Simulation summary

crystal & space group & method & result \\
\hline
NiH3AsO6 & P63 & r²SCAN+rVV10 & density 4.19 g/cm³; energy above competing phases 66 meV/atom; cohesive energy 3.99 eV/atom \\
CrNiAc$_2$O$_6$ & No. 87 & r²SCAN+U & density 8.95 g/cm³; energy above competing phases -20 meV/atom \\